formula; system; theory; remark; Gibbs energy of reaction ΔrG (25 °C, by-product as a free gas, all partial pressures 1 bar) [eV]; Gibbs energy of reaction ΔrG (400 °C, by-product as a free gas, all partial pressures 1 bar) [eV]; Gibbs energy of reaction ΔrG (900 °C, by-product as a free gas, all partial pressures 1 bar) [eV]
porous organosilicate glass (SiCOH) with two methyl groups to three Si (modelled as Si27C18O45H54); reaction Si-CH3 + H2 → Si-H + CH4 of one molecule with one Si-CH3 bond, at one 1.84 Å bond picked as typical, with the attacked Si bonded to 3 O and 1 C, and the leaving C to 3 H and 1 Si at angles of 111°, 111° and 112° to the bond; r2SCAN+rVV10; "this method missed its lab check on reaction energies; the glass is a bond-switching model"; 0.06; 0.03; 0.04
amorphous SiCN:H with a hydrogen content of 39 at.% (simulation cell Si₃₆N₂₂C₂₈H₅₄); reaction Si-H + NH3 → Si-NH2 + H2 of one molecule with one Si-H bond, one representative bond, length 1.49 Å, reacting Si center with 2 H and 2 C neighbors, departing H with 1 Si; r2SCAN+rVV10; "this method missed its lab check on reaction energies; the glass is a bond-switching model; includes a lasting rearrangement of the glass"; -0.44; -0.34; -0.26